DFT results

crystal; space group; system; functional; remark; result
W2InGaO8; Imm2, orthorhombic; at 6 GPa; HSE06; -; average DOS within approximately ±0.4 eV of the Fermi level 0.293 states/eV per atom
In3AlPN3; P3m1, trigonal; -; HSE06; doubtful: it includes the strain energy of another functional's geometry; E_form -0.16 eV per atom
Ba2ZrPdO6; Fm-3m, cubic; -; PBEsol; without LO-TO splitting; highest-frequency Γ mode without LO–TO splitting 755 cm^-1
CaSnTe2; P4/mmm, tetragonal; -1.5% biaxial strain in the (001) plane; HSE06; doubtful; calculated VBM–CBM gap 0.52 eV
Mn2GeSe4; I-42m; -; PBEsol+U; -; magnetic moment 0.00 Bohr magnetons per atom
ScTiCu; P4/nmm; -; BEEF-vdW; -; atomic volume 17.6 A^3/atom
Pd3MgIn2; P-3m1, trigonal; -; PBEsol; -; "average DOS within approximately ±0.4 eV of the Fermi level 0.360 states/eV per atom; highest Gamma-point phonon wavenumber of the calculated cell 246.3 cm^-1; enthalpy of mixing ΔH_mix from the Pm-3m end members PdIn and PdMg -49.32 meV/atom"
Nb4ZnAlC2; P-6m2, hexagonal; -; HSEsol; -; atomic volume 14.2 A^3/atom
MgW4AlC2; P-6m2, hexagonal; -; r²SCAN+SOC; -; atomic volume 13.6 A^3/atom
Ba2Ca2InGa3Al4; I4mm, tetragonal; -; HSE06; -; E_form -0.40 eV per atom
CuPbF6; R-3; -; PBEsol; -; min. optical phonon freq. at Γ (imag. as negative) 88.14 cm^-1
InGa2Al3Sb6; P3m1; +1% biaxial strain in the (11-20) plane; PET-MAD-S 1.6+D3(BJ) (machine-learned potential); -; atomic volume 30.1 A^3/atom
TaTi3C4; Pm-3m, cubic; -; WC; -; average DOS within approximately ±0.2 eV of the Fermi level 0.224 states/eV per atom
Ta5W; Cmmm; -; r²SCAN+SOC; -; calculated VBM–CBM gap 0.00 eV
Y2Sc2AlN5; R-3m, rhombohedral; -; PET-OMat-S (machine-learned potential); -; E_form -1.63 eV per atom
Al7GaC2O8; Cm, monoclinic; -; PBEsol; -; electron effective mass 0.37 m₀